Calculated properties

IrS$_{4}$ (P2$_{1}$/c, #14)
functional: DFT-r2SCAN
density: 5.31 g/cm³
energy above competing phases: 54 meV/atom
cohesive energy: 4.03 eV/atom
states at Fermi level: 0.45 per eV per atom

Zr$_{3}$CuO (Cmcm, #63)
functional: r2SCAN+rVV10
density: 7.20 g/cm³
energy above competing phases: 9 meV/atom
cohesive energy: 6.29 eV/atom
states at Fermi level: 0.73 per eV per atom

AgIn3Sb2Te2 (Cmm2)
functional: r2SCAN+rVV10
density: 5.78 g/cm³
energy above competing phases: 39 meV/atom
cohesive energy: 2.94 eV/atom

YSc$_{2}$N$_{3}$ (P$\bar{3}$m1, #164)
functional: DFT-r2SCAN
density: 4.91 g/cm³
energy above competing phases: 55 meV/atom
cohesive energy: 6.47 eV/atom

ScAlB4 (Cmmm)
functional: r2SCAN+rVV10
density: 3.42 g/cm³
energy above competing phases: 6 meV/atom
cohesive energy: 6.07 eV/atom
states at Fermi level: 0.14 per eV per atom

SmCuPb (P63mc)
functional: DFT-r2SCAN
density: 10.02 g/cm³
energy above competing phases: 26 meV/atom
states at Fermi level: 0.13 per eV per atom

Cs3CuS2 (R-3c)
functional: DFT-r2SCAN
density: 3.72 g/cm³
energy above competing phases: -23 meV/atom
cohesive energy: 3.06 eV/atom

InB$_{3}$O$_{6}$ (R3, #146)
functional: DFT-r2SCAN
density: 4.84 g/cm³
energy above competing phases: 195 meV/atom
cohesive energy: 6.02 eV/atom

V2O5 (Pnma)
functional: DFT-r2SCAN
density: 3.36 g/cm³
cohesive energy: 5.80 eV/atom
expt.: V2O5 (Pmmn): cohesive energy = 5.56 eV per atom; V2O5 (orthorhombic, Pmmn): density = 3.36 g/cm³

NbW$_{4}$ (C2/m, #12)
functional: DFT-r2SCAN
density: 16.97 g/cm³
energy above competing phases: 9 meV/atom
cohesive energy: 7.71 eV/atom
states at Fermi level: 0.36 per eV per atom

zinc-blende GaP (F-43m)
functional: DFT-r2SCAN
density: 4.13 g/cm³
energy above competing phases: -459 meV/atom
cohesive energy: 3.64 eV/atom
expt.: density = 4.13 g/cm³ (theoretical density), cohesive energy = 3.56 eV per atom

UFeAl (Amm2, #38)
functional: DFT-r2SCAN
density: 10.24 g/cm³
energy above competing phases: 117 meV/atom
cohesive energy: 4.68 eV/atom
states at Fermi level: 1.12 per eV per atom

Na$_{3}$Sr$_{3}$GaP$_{4}$ (P6$_{3}$mc, #186)
functional: DFT-r2SCAN
density: 3.11 g/cm³
energy above competing phases: -24 meV/atom
cohesive energy: 3.23 eV/atom

Ca$_{7}$Sn$_{16}$ReO$_{32}$ (Cm, #8)
functional: DFT-r2SCAN
density: 5.63 g/cm³
energy above competing phases: 161 meV/atom
cohesive energy: 4.90 eV/atom

Pd$_{5}$Se$_{4}$ (P2$_{1}$/c, #14)
functional: r2SCAN+rVV10
density: 8.44 g/cm³
energy above competing phases: 30 meV/atom
cohesive energy: 4.00 eV/atom
states at Fermi level: 0.38 per eV per atom

Sr$_{3}$GaGe$_{3}$ (Imm2, #44)
functional: DFT-r2SCAN
density: 4.79 g/cm³
energy above competing phases: 20 meV/atom
cohesive energy: 3.50 eV/atom
states at Fermi level: 0.38 per eV per atom

Ba$_{8}$Mn$_{8}$O$_{21}$ (Pm, #6)
functional: r2SCAN+U
density: 5.91 g/cm³
energy above competing phases: -1 meV/atom

CoV3O8 (Iba2)
functional: r2SCAN+U
density: 3.81 g/cm³
energy above competing phases: -6 meV/atom

Mg$_{2}$OSe (P4/nmm, #129)
functional: r2SCAN+rVV10
density: 3.95 g/cm³
energy above competing phases: 84 meV/atom
cohesive energy: 4.46 eV/atom

Na2Zn2Se3 (C2/c)
functional: r2SCAN+rVV10
density: 4.30 g/cm³
energy above competing phases: 8 meV/atom
cohesive energy: 2.99 eV/atom

MgPd$_{14}$Pt (P4/mmm, #123)
functional: DFT-r2SCAN
density: 11.81 g/cm³
energy above competing phases: 9 meV/atom
cohesive energy: 4.18 eV/atom
states at Fermi level: 1.21 per eV per atom

MnAl$_{7}$Ru$_{8}$O$_{32}$ (P$\bar{1}$, #2)
functional: DFT-HSE06
density: 5.56 g/cm³
energy above competing phases: 47 meV/atom

3R-tantalum disulfide
functional: optB86b-vdW
density: 7.01 g/cm³
energy above competing phases: -5 meV/atom
states at Fermi level: 0.79 per eV per atom
expt.: TaS2 (phase not stated): density = 6.86 g/cm³

Mg$_{4}$Co$_{4}$Ge$_{4}$H (P$\bar{4}$2m, #111)
functional: DFT-r2SCAN
density: 5.61 g/cm³
cohesive energy: 3.49 eV/atom
states at Fermi level: 0.293 per eV per atom

WTe$_{3}$O$_{12}$ (R$\bar{3}$c, #167)
functional: DFT-HSE06
density: 6.63 g/cm³
energy above competing phases: 16 meV/atom

Ag$_{32}$Sn$_{7}$IrSe$_{32}$ (Cm, #8)
functional: r2SCAN+rVV10
density: 6.74 g/cm³
energy above competing phases: 56 meV/atom
cohesive energy: 3.23 eV/atom
states at Fermi level: 0.00 per eV per atom

InNbO3 (Fd-3m)
functional: DFT-HSE06
density: 5.77 g/cm³
energy above competing phases: 87 meV/atom

CsTbZnSe$_{3}$ (Cmcm, #63)
functional: DFT-HSE06
density: 5.29 g/cm³
energy above competing phases: -30 meV/atom
expt.: density = 5.493 g/cm³ (orthorhombic, 153 K, X-ray density from lattice parameters)

Ta$_{2}$V$_{3}$Si (P6$_{3}$/mmc, #194)
functional: revTPSS
density: 10.47 g/cm³
states at Fermi level: 0.89 per eV per atom

Y$_{3}$MnAu$_{5}$ (R$\bar{3}$, #148)
functional: DFT-r2SCAN
density: 11.42 g/cm³
energy above competing phases: 16 meV/atom
cohesive energy: 4.45 eV/atom
states at Fermi level: 0.54 per eV per atom

pyrochlore Lu2V2O7 (Fd-3m)
functional: DFT-r2SCAN
density: 7.72 g/cm³
energy above competing phases: 45 meV/atom
cohesive energy: 6.66 eV/atom
states at Fermi level: 0.05 per eV per atom

Mg$_{2}$Au$_{3}$ (I4/mmm, #139)
functional: r2SCAN+rVV10
density: 12.33 g/cm³
energy above competing phases: -1 meV/atom
cohesive energy: 3.52 eV/atom
states at Fermi level: 0.24 per eV per atom